Simulation summary

formula	space group	system	theory	remark	result
α-SnSe	-	isolated sheet, 3 ML	rev-vdW-DF2	-	cleavage energy 0.48 J m-2
B12AsP	R3m	neutral As-on-P antisite, 56-atom cell, from the pure elements	r²SCAN+D3(BJ)	doubtful: it includes the strain energy of another functional's geometry	ΔEf 0.79 eV
TaNb2C3	P-3m1	neutral Ta-on-Nb antisite, 24-atom cell	PBE	-	mean outward displacement of first-shell atoms from the defect site -0.010 Å; largest displacement of a host atom 0.011 Å
AlGa5N6	P31m	-	MACE-MPA-0 (machine-learned potential)	-	transverse sound velocity vt of the polycrystalline aggregate 4.309 km s⁻¹; Debye temperature derived from elastic moduli 629.5 K
Ta3V3B4	P2/m	-	PBEsol	-	bulk modulus B0 269 GPa
LiLa2TaO6	P21/c	-	SevenNet-l3i5 (machine-learned potential)	-	Hill shear modulus 47.76 GPa; VRH-averaged elastic modulus E 123.6 GPa
cristobalite-type GeO2(001)	P41212	9.0 Å thin film	PBEsol+D3(BJ)	-	ionisation energy 8.03 eV
TiNbO4	-	(100) film, about 10 Å thick ({110} on the underlying tetragonal axes), with S for the outermost O	PBEsol	-	workfunction 5.29 eV
ordered Zn1.5Cd0.5SnO4	Pm	-	PBEsol	-	me* 0.16 m_e
GeSc4Te7	P-3m1	neutral Sc vacancy (V_{Sc}) (site 2 of 2), calculated in a cell of 36 atoms	LDA	doubtful: the moment doesn't fit the electron count, so bands are partly filled on this k-mesh	total spin magnetic moment of the cell 0.748 Bohr magnetons; largest atomic spin magnetic moment 0.203 Bohr magnetons
Sc2In2AlN5	C2/m	-	r2SCAN	-	me* 0.55 m_e
PtGe2(100)	Pnnm	8.7 Å thin film	PBE	-	average nearest-neighbor distance 2.485 Å; vertical distance between the film's topmost and bottommost nuclei 7.980 Å; shortest interatomic distance d_min 2.460 Å
ZrTiSi2	Pmc21	(010) surface, 10.3 Å film	LDA	-	average DOS within approximately ±0.2 eV of the Fermi level 0.722 states/eV per atom
Heusler TiRu2Al	-	-	LDA	-	average DOS within approximately ±0.2 eV of the Fermi level 0.876 states/eV per atom; mean carrier speed at the Fermi energy 3.405 10⁵ m/s
Ti2CN(010)	C2/m	6.0 Å thin film	PBEsol	-	surface energy per unit area 3.49 J m-2
ZrSi2	Cmcm	neutral Si vacancy (V_{Si}) (next to 2 Si and 6 Zr), supercell of 30 atoms, under silicon-rich conditions	PET-MAD-S 1.6 (machine-learned potential)	-	ΔEf 0.90 eV